Simulation summary

We ran r2SCAN on orthorhombic Hf2ZrNi3Ga3 in Amm2, No. 38 and found that its mean atomic volume is 15.2 Å3/atom.